Simulation summary

Compound & Symmetry & Functional & Shear modulus μ [GPa] & Elastic modulus [GPa] \\
\hline
monoclinic NaO$_{15}$V$_{6}$ & Cm & r2SCAN & 45 & 114 \\
cryolite-type CuF$_{6}$Na$_{3}$ & P2$_{1}$/c & r2SCAN & 28 & 71 \\
hexagonal HfMnN$_{2}$ & P6$_{3}$mc & r2SCAN & 80 & 210 \\
orthorhombic NiSe$_{2}$ & - & r2SCAN & 49 & 122 \\
tetragonal AlFeIr$_{2}$ & P4/mmm & r2SCAN & 119 & 309 \\
monoclinic Be$_{2}$N$_{6}$Si$_{3}$Zn & Cm & r2SCAN & 158 & 385 \\
rhombohedral B$_{18}$MnTa$_{8}$ & R-3m & r2SCAN & 214 & 519 \\
lepidocrocite (FeHO$_{2}$) & Cmc2$_{1}$ & r2SCAN+U+rVV10 & 51 & 132 \\
orthorhombic Al$_{2}$MnO$_{2}$Ru$_{3}$Zr$_{6}$ & Imm2 & r2SCAN & 87 & 223 \\
rhombohedral MnO$_{3}$Ti & R3c & r2SCAN+U & 75 & 197 \\
tetragonal LiMgMnMoO$_{4}$ & I-4m2 & r2SCAN+U & 91 & 228 \\
rhombohedral B$_{6}$Co$_{4}$Er$_{2}$Mn$_{3}$ & R-3m & r2SCAN & 120 & 287 \\